Simulation summary

DFT (PBE) predicts that a (11-20) slab of trigonal NiCuAl in P3m1 (8.0-Å-thick slab) has a density of states within about 0.2 eV of the Fermi level of 0.620 states/eV per atom.
DFT (r2SCAN) predicts that a (0 1 0) slab of monoclinic Zr4CN3 in C2/m (6.5-Å-thick slab) has a density of states within about 0.2 eV of the Fermi level of 0.453 states/eV per atom.
RPBE predicts that the (111) surface of L12 AgPt3 in Pm-3m (6.8 Å film) has a density of states within about 0.2 eV of the Fermi level of 1.119 states/eV per atom.
DFT (PBE) predicts that a (001) film of Ta2NbSi6 (about 13 Å thick ({0001} on the underlying hexagonal axes), with Hf for the outermost Ta) has a density of states within about 0.2 eV of the Fermi level of 0.575 states/eV per atom.
DFT (PBEsol) gives a (0 0 1) slab of monoclinic Cr3Se4 in C2/m (16.8-Å-thick slab) a density of states within about 0.2 eV of the Fermi level of 0.436 states/eV per atom, a spin polarisation near the Fermi level of 31.91 % and a largest spin moment on one atom of 3.151 μB.
DFT (PBEsol) gives a (0 0 1) slab of orthorhombic PdSn (9.4-Å-thick slab) a density of states within about 0.2 eV of the Fermi level of 0.541 states/eV per atom.
DFT (PBE) predicts that rhombohedral Ti2CN in R-3m has a density of states within about 0.2 eV of the Fermi level of 0.325 states/eV per atom and a mean Fermi velocity of 6.093 10⁵ m/s.
DFT (PBEsol) gives a (1 1 0) slab of rock salt TiN (8.9-Å-thick slab) a density of states within about 0.2 eV of the Fermi level of 0.385 states/eV per atom.
DFT (PBEsol) gives a (1 0 0) slab of orthorhombic MnP in Pnma (5.1-Å-thick slab) a density of states within about 0.2 eV of the Fermi level of 0.717 states/eV per atom, a spin polarisation near the Fermi level of -15.29 % and a largest spin moment on one atom of 2.211 μB.
WC gives hexagonal ordered Ta0.5Nb0.5C in P-6m2 a density of states within about 0.2 eV of the Fermi level of 0.434 states/eV per atom and a mean Fermi velocity of 6.168 10⁵ m/s.
DFT (PBEsol) predicts that a (1 0 0) slab of monoclinic ordered TiGe0.5Si1.5 in C2 (8.4-Å-thick slab) has a density of states within about 0.2 eV of the Fermi level of 0.483 states/eV per atom.
DFT-LDA gives a (0 1 0) slab of orthorhombic MnCoP in Pnma (5.1-Å-thick slab) (remark: doubtful) a density of states within about 0.2 eV of the Fermi level of 0.658 states/eV per atom and a spin polarisation near the Fermi level of -11.67 %.